With HSE, we obtain for the (110) surface of MgSc2Co (space group P4/mmm) (8.8 Å film) a DOS within ~0.2 eV of EF of 0.311 states/eV per atom and a highest spin moment of any atom of 1.542 μ_B.